Calculated properties

- interfacial Ge dangling bond (Si₂Ge back-bonds) at SiO$_{2}$ on unstrained Si$_{0.75}$Ge$_{0.25}$(001), 1.4 Å into the Si0.75Ge0.25 from interface 1, total charge 0, reaction: Ge• + H2 → Ge-H + H: r²SCAN + harmonic transition-state theory (remark: one path at one site in one model; the released atom ends up bonded, not free; only H's modes are counted; no tunnelling; the same calculation in HSE06 missed its lab check) hydrogen/deuterium rate ratio of the back reaction at 125 °C 3.9, hydrogen/deuterium rate ratio of the back reaction at 400 °C 2.2